First-principles data

| Crystal | Symmetry | Functional | Result |
|---|---|---|---|
| Fe$_7$Rh | Im$\bar{3}$m | DFT-r2SCAN | Drude plasma frequency 5.26 eV; √⟨v_F²⟩ 4.06 ×10⁵ m/s; ρλ 10.1 ×10⁻¹⁶ Ω m²; transport spin polarisation 49 % |
| Y$_4$AsTe$_2$S | P2/m | r2SCAN+rVV10 | Drude plasma frequency 3.35 eV; √⟨v_F²⟩ 5.58 ×10⁵ m/s; ρλ 26.0 ×10⁻¹⁶ Ω m²; minimum plasma frequency 2.40 eV; largest principal value of ω$_p$ 3.82 eV; ρλ product along the best axis 20.6 ×10⁻¹⁶ Ω m² |
| Ti$_4$FeCo | P4/mmm | DFT-r2SCAN | Drude plasma frequency 3.87 eV; √⟨v_F²⟩ 3.00 ×10⁵ m/s; ρλ 10.8 ×10⁻¹⁶ Ω m²; minimum plasma frequency 3.31 eV; largest principal value of ω$_p$ 4.12 eV; ρλ product along the best axis 9.55 ×10⁻¹⁶ Ω m² |
| Ca$_2$Mg$_3$Zn | R$\bar{3}$m | DFT-r2SCAN | Drude plasma frequency 5.25 eV; √⟨v_F²⟩ 6.34 ×10⁵ m/s; ρλ 12.7 ×10⁻¹⁶ Ω m²; minimum plasma frequency 5.14 eV; largest principal value of ω$_p$ 5.46 eV; ρλ product along the best axis 11.9 ×10⁻¹⁶ Ω m² |
| La$_2$YPd$_9$ | P4/mmm | DFT-r2SCAN | Drude plasma frequency 3.97 eV; √⟨v_F²⟩ 6.72 ×10⁵ m/s; ρλ 21.9 ×10⁻¹⁶ Ω m²; minimum plasma frequency 3.32 eV; largest principal value of ω$_p$ 4.25 eV; ρλ product along the best axis 19.0 ×10⁻¹⁶ Ω m² |
| SnSe$_3$ | P2$_1$/m | r2SCAN+rVV10 | Drude plasma frequency 1.33 eV; √⟨v_F²⟩ 3.63 ×10⁵ m/s; ρλ 119 ×10⁻¹⁶ Ω m²; minimum plasma frequency 0.93 eV; largest principal value of ω$_p$ 1.53 eV; ρλ product along the best axis 87.7 ×10⁻¹⁶ Ω m² |
| MnFe$_5$Co$_6$ | Immm | DFT-r2SCAN | Drude plasma frequency 5.71 eV; √⟨v_F²⟩ 8.79 ×10⁵ m/s; ρλ 14.3 ×10⁻¹⁶ Ω m²; minimum plasma frequency 5.55 eV; largest principal value of ω$_p$ 5.80 eV; ρλ product along the best axis 14.0 ×10⁻¹⁶ Ω m² |
| BaMgZn | P2$_1$/c | DFT-r2SCAN | Drude plasma frequency 2.08 eV; √⟨v_F²⟩ 2.83 ×10⁵ m/s; ρλ 35.5 ×10⁻¹⁶ Ω m²; minimum plasma frequency 1.88 eV; largest principal value of ω$_p$ 2.22 eV; ρλ product along the best axis 31.4 ×10⁻¹⁶ Ω m² |
| CaCu$_4$As$_2$ | P4$_2$/mnm | DFT-r2SCAN | Drude plasma frequency 3.11 eV; √⟨v_F²⟩ 5.43 ×10⁵ m/s; ρλ 30.1 ×10⁻¹⁶ Ω m²; minimum plasma frequency 2.51 eV; largest principal value of ω$_p$ 4.05 eV; ρλ product along the best axis 18.1 ×10⁻¹⁶ Ω m² |
| Fr$_4$PtO$_4$ | I4/m | r2SCAN+rVV10 | Drude plasma frequency 1.17 eV; √⟨v_F²⟩ 1.97 ×10⁵ m/s; ρλ 70.9 ×10⁻¹⁶ Ω m²; minimum plasma frequency 0.45 eV; largest principal value of ω$_p$ 1.92 eV; ρλ product along the best axis 26.3 ×10⁻¹⁶ Ω m² |
| Mn$_2$Co | Cmcm | DFT-r2SCAN | Drude plasma frequency 2.29 eV; √⟨v_F²⟩ 3.04 ×10⁵ m/s; ρλ 31.0 ×10⁻¹⁶ Ω m²; minimum plasma frequency 1.03 eV; largest principal value of ω$_p$ 3.03 eV; ρλ product along the best axis 18.6 ×10⁻¹⁶ Ω m² |
| SrMgZn$_2$In | Imm2 | DFT-r2SCAN | Drude plasma frequency 5.68 eV; √⟨v_F²⟩ 7.83 ×10⁵ m/s; ρλ 12.4 ×10⁻¹⁶ Ω m²; minimum plasma frequency 4.99 eV; largest principal value of ω$_p$ 6.56 eV; ρλ product along the best axis 9.92 ×10⁻¹⁶ Ω m² |